Computed values

Calculations on the recoil ejection of SiHCl from the surface of (100)-oriented Si (2×1 reconstruction, starting termination of one H per dimer atom, subsequent HCl uptake of 2.5 nm⁻²) (kick along the outward normal to the group SiHCl as a whole, which has 2 Si-Si bonds to the surface and whose Si lies 3.12 Å below the highest atom, 1.18 nm² cell at 0 K) with HSE06 on r2SCAN geometries (remark: the same calculation in r2SCAN missed its lab check on differences between elements' cohesive energies) yield a single-point removal energy of neutral SiHCl with no geometry optimization of 4.54 eV.
With HSE06 on r2SCAN geometries, we obtain for the recoil ejection of SiHF from the surface of dimerized Si0.5Ge0.5(100) (2×1) precovered with one H per dimer atom and loaded with an additional 3.3 HF per nm² (kick along the outward normal to the group SiHF as a whole, which has 2 Si-Ge bonds to the surface and whose Si lies 3.13 Å below the highest atom, 1.22 nm² cell at 0 K) (remark: not checked against measurements) a single-point removal energy of neutral SiHF with no geometry optimization of 4.08 eV.
Calculations on the recoil ejection of O from the surface of bare IrO2(110) (kick along the outward normal to the O atom, which has 2 O-Ir bonds to the surface and is outermost, 1.20 nm² cell at 0 K) with RPBE on r2SCAN geometries (remark: not checked against measurements) yield an unrelaxed removal energy of neutral O (all atoms fixed) of 5.28 eV.
Calculations on the recoil ejection of F from the surface of F-bearing amorphous HfO2, rearranged (kick along the outward normal to the F atom, which has 1 F-Hf bond to the surface and is outermost, 1.19 nm² cell at 0 K) with r2SCAN+rVV10 on r2SCAN geometries (remark: not checked against measurements; a learned potential made the glass) yield an unrelaxed removal energy of neutral F (all atoms fixed) of 7.35 eV.